Ta$_3$Al$_2$ (P4/mbm, No. 127), (100) slab, 17.3 Å thin film | WC (remark: doubtful: it includes the strain energy of another functional's geometry) | surface energy per unit area: 2.84 J m⁻²
InBPAs (Pmm2, No. 25), neutral V$_{In}$ center, 32 atoms/cell | DFT-r2SCAN | average DOS within approximately ±0.4 eV of the Fermi level: 0.158 states/eV per atom
Ta2Mo2CN (P-3m1), (11-20) surface, 9.3 Å film | DFT-r2SCAN | work function: 3.81 eV
Sn$_3$Te$_4$ (R$\bar{3}$m, No. 166), neutral Ne$_{i}$ center, 28 atoms/cell | DFT (LDA) (remark: doubtful) | average DOS within approximately ±0.4 eV of the Fermi level: 0.524 states/eV per atom
InSbS (Cm) | r2SCAN+D3(BJ) | average volume per atom: 27.8 Å3/atom
Pt3ZrTeSe7 (P3m1), Br substituting for Se (site 7 of 7), 1 in 21 | optB88-vdW (remark: doubtful: it includes the strain energy of another functional's geometry) | substitution energy: 0.23 eV
PtNi2 (C2/m), (100) surface, 11.6 Å film | DFT-HSE06 (remark: doubtful: the cells may be in different spin or electronic states, so their differences needn't come from the stated change) | work function: 4.38 eV
RbCaVI2Cl4 (C2) | DFT-HSE06 | calculated band gap: 2.53 eV
In$_2$Ga$_4$Te$_5$Se (Cm, No. 8) | r2SCAN+D3(BJ) | average volume per atom: 31.3 Å3/atom
Y$_3$GeTe$_2$ (C2/m, No. 12), Sc$_{Y}$ center (site 2 of 2), substitution level 1/18 | DFT-HSE06 (remark: doubtful: it includes the strain energy of another functional's geometry) | substitution energy: 0.64 eV
Ca4Cu (Cc), Ag substituting for Cu, 1 in 6 | SCAN+rVV10 (remark: doubtful: it includes the strain energy of another functional's geometry) | substitution energy: -0.65 eV
ScCo$_4$Sb$_2$ (P4$_2$/mnm, No. 136), (100) slab, 7.3 Å thin film | BEEF-vdW | work function: 4.65 eV
Na$_2$MnSnO$_4$ (P2/m, No. 10), neutral H$_{i}$ center, 32 atoms/cell | DFT-PBEsol | largest atomic shift in the host crystal: 0.232 Å
chalcopyrite cadmium silicon arsenide, Ni$_{Cd}$ center, substitution level 1/8 | DFT-r2SCAN | lattice parameter a: 5.869 Å | lattice parameter c: 10.90 Å | average distance from the dopant site to its 4 nearest neighbors: 2.405 Å | relative variation of the volume per atom: -2.162 %
Ta2WMo2 (Fmm2), (010) surface, 6.8 Å film | DFT-r2SCAN | work function: 4.81 eV
KGeF$_2$Cl (P2$_1$/m, No. 11), (010) slab, 5.9 Å thin film | DFT-PBEsol | ionization potential (IP): 5.92 eV
Pt12Te15I (R3m) | rev-vdW-DF2 | average DOS within approximately ±0.4 eV of the Fermi level: 0.365 states/eV per atom
Mg5Se4Te (I4/m) | DFT (LDA) | calculated band gap: 1.32 eV
hexagonal gallium(II) sulfide, Ni$_{S}$ center, substitution level 1/16 | SevenNet-l3i5 (machine-learned potential) (remark: doubtful: it includes the strain energy of another functional's geometry) | substitution energy: 2.75 eV
Ti$_4$MoIr$_5$ (P4/mmm, No. 123), (110) slab, 4.0 Å thin film | DFT-r2SCAN | work function: 4.46 eV
TaNiCu (P$\bar{6}$m2, No. 187), (11$\bar{2}$0) slab, 4.1 Å thin film | DFT-PBEsol | surface energy per unit area: 2.43 J m⁻²
Ca2Mg3ZnIn (P-1) | DFT-HSE06 | average volume per atom: 26.3 Å3/atom
TiWNi2Si2 (P21/m), Cu substituting for Ni (site 2 of 2), 1 in 8 | optB86b-vdW (remark: doubtful: it includes the strain energy of another functional's geometry) | substitution energy: 0.98 eV
HfTaB$_4$ (P6/mmm, No. 191), neutral Hf$_{Ta}$ center, 54 atoms/cell | DFT-r2SCAN | average nearest-neighbor outward relaxation at the defect site: 0.010 Å | largest atomic shift in the host crystal: 0.011 Å